At the PBE level, the (11-20) LaLuO3 surface [P3m1, trigonal] (7.5 Å thin film) shows an ionisation energy of 4.17 eV.